DFT results

| Compound | Theory | p-type doping limit above the VBM [eV] | n-type doping limit below the conduction band minimum [eV] |
|---|---|---|---|
| gamma-Mg2GeO4 | the study of doping limits (r²SCAN, against HSE06's band edges) | 1.38 | 0.12 |